[DFT-LDA] YTl₂BiS₄ [#10], Zr substituting for Bi, 1 in 4: calculated largest spacing between adjacent energy levels near the Fermi level = 0.534 eV, calculated HOMO-LUMO gap = 0.000 eV
[rVV10] MoSeTe [Pnnm], sheet, 1 layer: E_form = -0.28 eV atom⁻¹
[PET-MAD-S 1.6 (machine-learned potential)] Y2IrGa [P4/mmm], neutral N interstitial, 32-atom cell, from the pure elements: formation energy = -2.19 eV
[r²SCAN+SOC] Hf2ZrC3 [I4/mmm], (110) surface, 9.3 Å film: calculated electronic band gap = 0.00 eV
[r2SCAN meta-GGA] Ag₆SiSO₈ [#141], Se substituting for Ag (5-fold site), 1 in 12: energy of substitution = 0.76 eV
[WC] Sr₂SnO₄ [#64], (1 1 0) face, 10.4 Å film: electron affinity (EA) = 2.88 eV
[MACE-MPA-0 (machine-learned potential)] KInGe₂O₆ [#15], (0 0 1) face, 5.4 Å film: surface energy per unit area = 0.84 J/m²
[r2SCAN meta-GGA] Rb2ZrCl4Br2 [I4/m], (101) surface, 11.9 Å film: ionization potential (IP) = 6.95 eV
[r2SCAN meta-GGA] RuSn₂ [#140]: mean density of states in a window of roughly ±0.4 eV centred on E_F = 0.615 states/eV per atom
[DFT-LDA] RuPdAs [F-43m], (110) surface, 8.1 Å film: mean density of states in a window of roughly ±0.2 eV centred on E_F = 0.643 states/eV per atom
[HSE06 hybrid DFT] CaV₂O₅ [#59], Ir substituting for vanadium, 1 in 8 (remark: doubtful: it includes the strain energy of another functional's geometry): energy of substitution = 8.61 eV
[r²SCAN+SOC] LaGa4Al [Cmcm], (110) surface, 4.3 Å film: vacuum work function = 3.32 eV
[SOGGA] MnFe2Ni3 [C2/m], (100) surface, 3.7 Å film: mean density of states in a window of roughly ±0.2 eV centred on E_F = 1.242 states/eV per atom, spin polarization near the Fermi level = -64.83 %, maximum atom-resolved spin moment = 3.139 Bohr magnetons
[DFT (PBEsol)] VCoSi [#166], (112̄0) face, 3.7 Å film: vacuum work function = 4.11 eV
[PBEsol+DMFT] W₂MoVTe₈ [#156], neutral vanadium antisite on the W site (site 1 of 2), 36-atom cell: highest long-lived on-site d-electron moment in the paramagnetic (PM) phase = 0.786 Bohr magnetons, largest instantaneous d-electron local moment = 2.021 Bohr magnetons
[optB88-vdW] bcc Nb, substitutional Sb, 1 in 54: mean density of states in a window of roughly ±0.4 eV centred on E_F = 1.324 states/eV per atom